DFT-r2SCAN gives L12 TiAl3 [Pm-3m] a W_adh with Cu(001) (DFT, r²SCAN) of 2.51 J m-2, a γ_int with Cu(001) (r2SCAN) of 0.32 J m-2 and a r2SCAN wetting ratio with Cu(001) of 0.718.
DFT-r2SCAN gives V3GaC [Pnma] (partner: Cu(001)) a W_adh with Cu(001) (DFT, r²SCAN) of 3.01 J m-2.
DFT-r2SCAN gives Zr3GaN [Cmcm] a W_adh with Cu(001) (DFT, r²SCAN) of 2.80 J m-2 and a r2SCAN wetting ratio with Cu(001) of 0.80.
DFT-r2SCAN gives Zr5GaSn3 [P6_3/mcm] a W_adh with Cu(001) (DFT, r²SCAN) of 2.41 J m-2.